At the GGA-PBEsol level, P interfacial diffusion along the coincidence boundary between Rh(111) and 3C-SiC(111) terminated by Si (4:3 heterointerface supercell, azimuthal angle 30°, misfit strain of 0.7% and 0.7% accommodated in SiC) (remark: the same calculation in r2SCAN missed its lab check; an idealized interface) shows a migration energy of the P–vacancy pair on Rh sites along [-101] of 0.69 eV, a migration energy of the P–vacancy pair on Rh sites along [1-21] of 0.69 eV, an E<sub>m</sub> of the P interstitial/interstitialcy along [-101] of 1.35 eV and an E<sub>m</sub> of the P interstitial/interstitialcy along [1-21] of 1.35 eV.